With transition-state theory on optB88-vdW//r2SCAN+rVV10 (no better than guessing on published processes), we obtain for the initial uptake of HfCl4 after the inhibitor ethanol (100 Pa; a full layer wherever it stays) on bare Co(0001) as against amorphous SiO2 with 4.1 × 10¹⁴ OH/cm² (precursor at 10 Pa) (remark: r2SCAN+rVV10 missed its lab check on sticking probabilities; first steps on ideal surfaces, not a film's selectivity; one patch of a glass that a learned potential made; the limits are for a further step that takes 1 s or no time; the slab has a lower form; this approach missed its lab check on selectivity; uptake on Co(0001) is rough) a lower limit of log10 of the uptake-rate ratio Co(0001)/SiO2 at 150 °C of -10.5, a lower limit of log10 of the uptake-rate ratio Co(0001)/SiO2 at 250 °C of -11.7, a lower limit of log10 of the uptake-rate ratio Co(0001)/SiO2 at 350 °C of -12.4, an upper limit of the log10 uptake-rate ratio Co(0001)/SiO2 at 150 °C of -6.6, an upper limit of the log10 uptake-rate ratio Co(0001)/SiO2 at 250 °C of -6.2 and an upper limit of the log10 uptake-rate ratio Co(0001)/SiO2 at 350 °C of -5.8.